Calculated properties

| compound | case | functional | result |
|---|---|---|---|
| [Ti(C3H2O4)(OH)3(H2O)]⁻ in aqueous solution | octahedral, singlet, ligand bound by 2 carboxyl O; ligand, in any protonation state: malonate | B3LYP-D4/C-PCM with 12 explicit outer waters | avg. d(Ti–O_carboxyl) 2.045 angstrom; mean Ti–O(hydroxido) bond length 1.852 angstrom; d_avg(Ti–OH₂) 2.297 angstrom; hydrogen-bond number NHB (donor: solute, acceptor: outer waters) 4; number of H-bonds accepted from outer-shell waters 8 |
| [TiO(C2H3O2)(OH)3(H2O)]²⁻ in aqueous solution | octahedral, singlet, ligand bound by 1 carboxyl O; ligand, in any protonation state: acetate | B3LYP-D4/C-PCM with 12 explicit outer waters | avg. d(Ti–O_carboxyl) 2.533 angstrom; average Ti–O(oxo) bond length 1.711 angstrom; mean Ti–O(hydroxido) bond length 1.943 angstrom; d_avg(Ti–OH₂) 2.265 angstrom; hydrogen-bond number NHB (donor: solute, acceptor: outer waters) 2; number of H-bonds accepted from outer-shell waters 8 |